| crystal | symmetry | system | theory | remark | hole effective mass (harmonic mean over directions) [m_0] |
|---|---|---|---|---|---|
| KRbH2S2O6 | P1 | 1:1 superlattice | DFT-LDA | doubtful | 5.518 |
| GaAlRe2Si2 | P4mm | 1:1 superlattice | r2SCAN-L | doubtful | 0.259 |
| wurtzite MgS | P63mc | - | r²SCAN | - | 0.750 |
| GaAlS2Te | Imm2 | 1:1 superlattice | r²SCAN | doubtful: two programs disagree under PBEsol | 1.682 |